| Compound | Symmetry | Case | Theory | E_vac − E_F [eV] |
|---|---|---|---|---|
| Ti2HfC2 (01-18) | R-3m, #166 | - | PBEsol | 3.59 |
| Ga2ZnSc3 (01-11) | P-3m1, #164 | - | r2SCAN | 3.79 |
| Bi4Ba3O12 (211) | Im-3m, #229 | - | r2SCAN+rVV10 | 4.63 |
| Zr6O2N (11-21) | P-31m, #162 | - | r2SCAN | 3.52 |
| FeB-type CuLa (211) | - | - | r2SCAN+rVV10 | 3.06 |
| GaBe2Ti2 (111) | Cmmm, #65 | - | r2SCAN | 4.29 |
| VCrGeC | P-3m1 | (10-12) surface, no spin | r2SCAN | 3.93 |
| PtGe64 (01-12) | R-3m, #166 | - | PBEsol | 4.58 |
| Cd7Hg8SbO16 (010) | C2/m, #12 | - | r2SCAN | 3.74 |
| Ga4Mn3 (001) | C2/m, #12 | - | r2SCAN | 4.90 |
| AuPdY (001) | Cmcm, #63 | - | r2SCAN | 4.21 |
| PtRh2 (013) | Pnma, #62 | - | r2SCAN | 5.34 |